Simulation summary

- Cu self-diffusion along the Σ11 (113)[1-10] symmetric tilt grain boundary in fcc Cu: r2SCAN (remark: this method missed its lab check) sum of migration energy along [1-10] and any defect formation energy 1.27 eV, sum of migration energy along [33-2] and any defect formation energy 1.74 eV, change in diffusion activation energy from bulk to boundary (direction of lowest activation energy) -0.69 eV
- Mo self-diffusion in bulk bcc Mo: r2SCAN (remark: this method missed its lab check) diffusion activation energy Q, including any defect formation 4.42 eV